Zn₂Cd₅Se₃Te₄ (P1), magnesium substitutional on cadmium (Mg_Cd) (site 5 of 5), 1 in 10
functional: HSE
calculated largest gap near EF: 1.546 eV
calculated occupied-unoccupied gap: 1.546 eV

ThFeH6 (R-3m), Lu substituting for Th, 1 in 4
functional: RS-DDH
calculated largest gap near EF: 1.196 eV
calculated occupied-unoccupied gap: 0.000 eV
net spin magnetization integrated over the cell: 1 Bohr magnetons
maximum local spin moment: 0.463 Bohr magnetons

TaTe₂, niobium substitutional on tantalum (Nb_Ta) in a sheet, 1 in 12
functional: HISS
remark: doubtful: the cells may differ in a second way, such as a distortion that only some of them made, so their differences needn't come from the stated change
calculated largest gap near EF: 0.367 eV
calculated occupied-unoccupied gap: 0.367 eV

Cd₂Mg₂CsAs₃ (P4̄m2), potassium substitutional on cesium (K_Cs), 1 in 4
functional: mTASK
calculated largest gap near EF: 2.078 eV
calculated occupied-unoccupied gap: 2.078 eV

MgZn7SSe7 (Cm), neutral Se vacancy (site 5 of 5), 32-atom cell
functional: HLE17
calculated largest gap near EF: 2.308 eV
calculated occupied-unoccupied gap: 2.308 eV

Al₅InP₆ (C222), neutral vacant aluminum site (Va_Al) (site 2 of 3), 24-atom cell
functional: TASK
remark: doubtful: the cell, or its vacuum, may be too small for this result
calculated largest gap near EF: 2.010 eV

VPO₅, neutral vanadium-on-phosphorus antisite in a sheet, 28-atom cell
functional: HSE12s
calculated largest gap near EF: 3.633 eV
calculated occupied-unoccupied gap: 3.633 eV

α-W₂La₂O₉
functional: HSE
calculated largest gap near EF: 4.507 eV
calculated occupied-unoccupied gap: 4.507 eV

ordered Mg₀.₁₂₅Zn₀.₈₇₅O (I4̄m2), gallium substitutional on zinc (Ga_Zn) (site 2 of 2), 1 in 14
functional: HSE
calculated largest gap near EF: 2.340 eV
calculated occupied-unoccupied gap: 0.000 eV

Zn2SeTe (R3m)
functional: HSE
calculated largest gap near EF: 1.462 eV
calculated occupied-unoccupied gap: 1.462 eV
measured: ZnSe0.5Te0.5 (alloy, F-43m): band gap 2.12 eV

ScInN2 (P4mm)
functional: HSE
calculated largest gap near EF: 1.458 eV
calculated occupied-unoccupied gap: 1.458 eV

Mg3BN3 (P63/mmc), Au substituting for B, 1 in 6
functional: HSE
calculated largest gap near EF: 1.742 eV
calculated occupied-unoccupied gap: 0.708 eV
net spin magnetization integrated over the cell: 2 Bohr magnetons
maximum local spin moment: 0.453 Bohr magnetons

ScInS2 (R-3m), Pb substituting for In, 1 in 7
functional: SCAN0
remark: doubtful: the cells may differ in a second way, such as a distortion that only some of them made, so their differences needn't come from the stated change
calculated largest gap near EF: 0.991 eV

monoclinic Ga2S3 (Cc), Na substituting for Ga (site 1 of 2), 25% Na
functional: HSE
calculated largest gap near EF: 3.344 eV
calculated occupied-unoccupied gap: 3.344 eV
measured: undoped Ga2S3 (Cc): band gap 3.2 eV

Pb₇Se₄Te₃ (Cm), sulfur substitutional on selenium (S_Se) (site 4 of 4), 1 in 12
functional: LC-ωPBE
calculated largest gap near EF: 4.397 eV
calculated occupied-unoccupied gap: 4.397 eV

MgCdZn4O6 (Pm), neutral O vacancy (site 6 of 6), 24-atom cell
functional: HSE
calculated largest gap near EF: 2.065 eV
calculated occupied-unoccupied gap: 2.065 eV

ordered InSe₀.₈₇₅S₀.₁₂₅ (P3m1)
functional: HSE06+D3(BJ)
calculated largest gap near EF: 1.182 eV
calculated occupied-unoccupied gap: 1.182 eV

Na₆S₂O₉ (I4/mmm), nitrogen substitutional on oxygen (N_O) (6-fold site), 1 in 18
functional: HSE
remark: doubtful
calculated largest gap near EF: 1.980 eV

Sn₃As₂Se₆ (P3̄), antimony substitutional on tin (Sb_Sn) (6-fold site), 1 in 9
functional: HSE
calculated largest gap near EF: 0.266 eV
calculated occupied-unoccupied gap: 0.000 eV

Mo₃S₅Te, phosphorus substitutional on sulfur (P_S) (site 3 of 5) in a sheet, 1 in 15
functional: HSEsol
calculated largest gap near EF: 1.214 eV
calculated occupied-unoccupied gap: 0.673 eV
net spin magnetization integrated over the cell: 1 Bohr magnetons
maximum local spin moment: 0.139 Bohr magnetons

CN (Pnnm), cobalt substitutional on carbon (Co_C), 1 in 16
functional: HSE
calculated largest gap near EF: 2.146 eV
calculated occupied-unoccupied gap: 2.146 eV
net spin magnetization integrated over the cell: 1 Bohr magnetons
maximum local spin moment: 0.654 Bohr magnetons

AlIn₆Sb₇ (Cm), tin substitutional on indium (Sn_In) (site 4 of 6), 1 in 18
functional: HSE
calculated largest gap near EF: 0.237 eV
calculated occupied-unoccupied gap: 0.000 eV

BSF (P2₁/m), neutral vacant fluorine site (Va_F), 24-atom cell
functional: HSE06+D3
remark: doubtful
calculated largest gap near EF: 2.281 eV

PdRb₂F₂Cl₂ (Cmmm), bromine substitutional on chlorine (Br_Cl), 1 in 8
functional: HSE
calculated largest gap near EF: 3.367 eV
calculated occupied-unoccupied gap: 3.367 eV